Simulation summary

tetragonal Ag₄BrClI₂ (I4mm, #107)
functional: PBE+D3(BJ)
remark: doubtful: the cell and its end members may not have kept one structure
mixing energy relative to Ag₂ClI and Ag₂BrI in the P4mm structure: 3.651 meV atom⁻¹